DFT results

Within r2SCAN, Pt4Zn3Au (space group Fmm2, No. 42) is found to have a cell volume per atom of 15.0 Å3/atom.

The (001) surface of HfPdAu2 (space group Pmmn) (10.0 Å film) was studied in r2SCAN, where its γ_surf equals 1.43 J m⁻².

As substituting for Si (site 2 of 3) in GeSi6 (space group I41/amd) (4.17% As) was studied in r²SCAN+rVV10, where its calculated width of the largest electronic gap close to EF equals 0.278 eV and its calculated energy separation between the highest filled and lowest empty states equals 0.000 eV.

PdNiCu2(10-10) surface (space group R-3m, No. 166) (thickness t = 6.7 Å) was studied in r2SCAN (remark: doubtful), where its γ_surf equals 1.78 J m⁻².

Within r²SCAN+rVV10, the neutral P_In defect (site 2 of 4) in In2Ga2PAs3 (space group Pm, No. 6) (32 atoms per supercell, pure elements as reference) (remark: doubtful) is found to have an E_form of 2.39 eV.

The Hg_Li defect in RbLiCrO4 (space group P6_3, No. 173) (substitution level 1/6) was studied in GW (G₀W₀@HSE06), where its calculated energy separation between the highest filled and lowest empty states equals 2.626 eV.

Ca2MoO5 (space group C2) was studied in PBEsol (remark: doubtful), where its directional harmonic mean hole mass ⟨1/mh*⟩⁻¹ equals 2.366 m_0.

Within r²SCAN+D3(BJ), AgAuCl4 (space group C2/c) is found to have a calculated electronic band gap of 0.76 eV.

V3WRh8 (space group C2/m) was studied in r2SCAN, where its electronic density of states near the Fermi level (within about 0.4 eV) equals 1.003 states/eV per atom and its mixing energy relative to WRh2 and VRh2 in the I4/mmm structure equals 0.802 meV/atom.

Sc3CoZn2(110) surface (space group P4/mmm, No. 123) (thickness t = 9.0 Å) was studied in BEEF-vdW, where its electronic density of states near the Fermi level (within about 0.2 eV) equals 0.828 states/eV per atom, its DOS spin polarization near EF equals -1.67 % and its highest spin magnetic moment among all atomic sites equals 0.277 Bohr magnetons.

Within MACE-MPA-0 (machine-learned potential), La6Ru2Zn (space group C2/m, No. 12) is found to have a cell volume per atom of 28.6 Å3/atom.

Mg2PdAu8(001) surface (space group C2/m, No. 12) (thickness t = 6.2 Å) was studied in HSE06, where its electron work function equals 4.69 eV.

A (11-20)-oriented slab of Rh2CoAl (≈8 Å thick, Al → Pt substitution at the outermost Al sites) was studied in HSE12, where its calculated electronic band gap equals 0.00 eV.

Within r2SCAN, a neutral Ga-on-Ir antisite in Fe2Ir4GaAl (space group P4/mmm) (32-atom cell) is found to have an electronic density of states near the Fermi level (within about 0.4 eV) of 0.570 states/eV per atom, a DOS spin polarization near EF of -44.74 %, a total spin moment ms of the cell of 35.21 Bohr magnetons and a highest spin magnetic moment among all atomic sites of 3.434 Bohr magnetons.

The neutral V_Ca defect in Ca2Zn7Al (space group P-4m2, No. 115) (30 atoms per supercell, pure elements as reference) was studied in r2SCAN, where its E_form equals 3.18 eV.

Within r2SCAN, BaCu2Al(10-10) surface (space group R-3m, No. 166) (thickness t = 12.3 Å) is found to have an electron work function of 3.12 eV.

Y6Ga2Al(10-10) surface (space group P-62m, No. 189) (thickness t = 6.7 Å) was studied in HSE12s, where its calculated electronic band gap equals 0.00 eV.

Within PBEsol, Sc7Rh2Se2(010) surface (space group Imm2, No. 44) (thickness t = 7.0 Å) is found to have a γ_surf of 1.93 J m⁻².

Ca3Mg3Pd5AuGa6 (space group P31m) (middle pair) was studied in r²SCAN+SOC, where its electronic density of states near the Fermi level (within about 0.4 eV) equals 0.380 states/eV per atom.

The Cd_In defect in Pd2InGa (space group P4/mmm, No. 123) (substitution level 1/8) was studied in r2SCAN, where its electronic density of states near the Fermi level (within about 0.4 eV) equals 0.319 states/eV per atom.

Within HSE06, Sc4InAl (space group P-6m2, No. 187) is found to have an electronic density of states near the Fermi level (within about 0.2 eV) of 0.991 states/eV per atom.

The (110) surface of MgNbOsGa (space group F-43m) (19.9 Å film) was studied in MACE-MPA-0 (machine-learned potential), where its γ_surf equals 1.56 J m⁻².

Within r²SCAN+D3(BJ)-ATM, BaH2TeO2F4 (space group Pmn2_1, No. 31) is found to have a formation energy from the elements of -2.29 eV atom⁻¹.

B11 TiAg (space group P4/nmm) was studied in HSE12s, where its electronic density of states near the Fermi level (within about 0.4 eV) equals 0.337 states/eV per atom.